orthorhombic ordered Sc2Te0.25Se0.75 (space group Amm2, No. 38); PET-OMat-S (machine-learned potential); shear modulus (Hill average): 42.78 GPa; Young's modulus (Hill average): 107.7 GPa; highest zone-centre vibration of the computed cell: 298.2 cm⁻¹; energy of mixing from Sc2Te and Sc2Se in the I4/mmm structure: 14.64 meV/atom; Poisson's ratio (Hill average): 0.259; longitudinal speed of sound in a polycrystal: 5.185 km/s